First-principles data

BN (F4̄3m, No. 216), Mg-for-B substitution neighboring a Mg-for-B substitution, charge -1, spin 1/2, about C2v symmetry, nucleus: N with 4 B at 1.55 to 1.57 Å, 5.15 Å from the atom with the most spin, mean of 2 alike by HSE06 hybrid DFT → spin-up minus spin-down p occupation in the atom's PAW sphere 0.009 electrons
a-InGaZnO₄ terminated by OH at an areal density of 6.9 nm⁻², band of the torsion of OH bonded to Si (one mode per cell) at the reacting site after the step O-Si(SiCl3)Cl2* + H2O → O-Si(SiCl3)Cl(OH)* + HCl (earlier: Si2Cl6 binds at O-H and loses Cl as HCl; SiCl3 = trichlorosilyl), cell area 1.2 nm² by r2SCAN+rVV10 (remark: such values missed their lab check in r2SCAN+rVV10; one small patch, and a learned potential made the glass; the product may have lower forms) → ω_harm 795 cm-1, harmonic wavenumber ν̃ of the deuterated analogue (D instead of H) 580 cm-1